Simulation summary

the gas-phase dissociative electron attachment e⁻ + Nb(O)Me → NbO + CH3⁻ was studied in ωB97M-V//ωB97X-D3(BJ) (remark: not checked against measurements), where its thermochemical threshold energy at 0 K equals 2.57 eV.

Within CCSD(T)//ωB97X-D3(BJ), the gas-phase dissociative electron attachment e⁻ + NbFCl3 → NbFCl2 + Cl⁻ (remark: not checked against measurements) is found to have a thermochemical threshold energy at 0 K of 0.49 eV.

the reaction BH2F(g) + e⁻ → BH2⁺(g) + F(g) + 2e⁻ was studied in r2SCAN-D4//ωB97X-D3(BJ) (remark: not checked against measurements), where its thermochemical threshold energy at 0 K equals 15.66 eV.

the gas-phase dissociative electron attachment e⁻ + Ta(NtBu)(NEtMe)2 → Ta(NEtMe)2 + NtBu⁻ was studied in B2GP-PLYP-D3(BJ)//ωB97X-D3(BJ) (remark: not checked against measurements), where its thermochemical threshold energy at 0 K equals 5.90 eV.

the gas-phase dissociative ionization e⁻ + MgMe(NH2) → Mg(NH2) + CH3⁺ + 2 e⁻ was studied in r2SCAN-D4//ωB97X-D3(BJ) (remark: not checked against measurements), where its thermochemical threshold energy at 0 K equals 12.61 eV.

Within B2GP-PLYP-D3(BJ)//ωB97X-D3(BJ), the gas-phase dissociative electron attachment e⁻ + SiFClI2 → SiClI2⁻ + F (remark: not checked against measurements) is found to have a thermochemical threshold energy at 0 K of 3.12 eV.

the gas-phase ion-pair formation e⁻ + VCp → V⁺ + Cp⁻ + e⁻ was studied in r2SCAN-D4//ωB97X-D3(BJ) (remark: not checked against measurements), where its thermochemical threshold energy at 0 K equals 8.70 eV.

Within B2GP-PLYP-D3(BJ)//ωB97X-D3(BJ), the gas-phase dissociative electron attachment e⁻ + SiMeF2 → SiF2⁻ + CH3 (remark: not checked against measurements) is found to have a thermochemical threshold energy at 0 K of 1.52 eV.